1. the reaction NO* → N* + O* on Si-terminated NbSi2(10-12): rev-vdW-DF2 (remark: this method missed its lab check; the surface itself rearranges) intrinsic activation energy of the surface step, from the adsorbed reactant 0.39 eV
2. 4H-SiC (space group P63mc), Cl on C's site next to a vacancy of Si, 4H polytype, charge +1, spin 1, on the hexagonal site of Si and the quasi-cubic site of C, about Cs symmetry, nucleus: Si with 4 C at 1.83 to 1.91 Å, 3.18 Å from the atom with the most spin, mean of 2 alike: DFT-HSE06 (remark: the isotropic part lacks core polarization) ²⁹Si HFC Axx (principal value of smallest magnitude) 9.71 MHz, ²⁹Si A-tensor principal component of second-largest magnitude 10.3 MHz, ²⁹Si principal hyperfine coupling constant of largest magnitude 10.5 MHz
3. gas-phase reaction TeH(SiH3) → TeH + SiH3: CCSD(T)//PBE0-D3(BJ) (remark: spin-orbit coupling is treated only roughly) enthalpy of bond dissociation at 298 K 258.9 kJ mol⁻¹
4. F substituting for O at the 180° domain wall on (100) in ferroelectric orthorhombic (Pca2_1) HfO₂, with the tetragonal pattern reversed and the polar layers in register, charge +1, defect at (0.25, 0.75, 0.25) of the non-polar parent's cell, 3-fold O site, one defect per 51 Å² of wall: r²SCAN on r²SCAN+rVV10 geometries (remark: not checked against measurements; uncorrected for its images' field, which can attract the wall) abs(E_domain 1 − E_domain 2) of the defect 0.002 eV
5. RuO(CH₂CHCHCH₂)_ads on ruthenium (101̄1): rev-vdW-DF2 (remark: this method missed its lab check) E_f (vs. Ru(s), CH₄(g), H₂O(g), H₂(g)) 2.52 eV
6. amorphous In-Ga-Zn-O (In:Ga:Zn = 3:1:2), In atom (with a share of the trapped electrons; neighbours O at 2.08, 2.09, 2.14 and 2.14 Å; H at 1.98 Å; nearest metal Zn at 3.11 Å; 1.98 Å from the defect) at an O vacancy holding one H (charge -1; as H on metal; the missing O was bonded to 3 In and 1 Zn; nearest metals In at 1.7 Å, In at 2.1 Å, In at 2.5 Å, In at 2.7 Å and Zn at 3.7 Å): DFT-r2SCAN (remark: such values missed their lab check, which had only other elements; a learned potential made the glass; it may ionize in a larger cell; metals trap two of the electrons, and in HSE06 such forms are almost never as stable as charge +1) ¹¹⁵In quadrupole coupling C_Q (eQV_zz/h) -135 MHz, ηQ 0.49
7. antipolar orthorhombic (Pbca) HfO2 with Ce on 18.8% of the cation sites, stress-free, one quasi-random Hf26Ce6O64 cell: DFT-r2SCAN (remark: not checked against measurements) energy relative to the polar orthorhombic Pca2_1 phase -2.8 meV per formula unit
8. amorphous InGaO_x (In/Ga = 1/1), O atom (bonded to 2 In and 1 Ga; 3.05 Å from the defect) at interstitial H (charge +1; as a hydroxyl; nearest metals Ga at 2.4 Å, Ga at 2.5 Å, In at 2.5 Å, In at 2.6 Å and Ga at 3.1 Å): HSE06 on r²SCAN geometries (remark: such values missed their lab check; a learned potential made the glass) ¹⁷O quadrupole coupling C_Q (eQV_zz/h) 6.00 MHz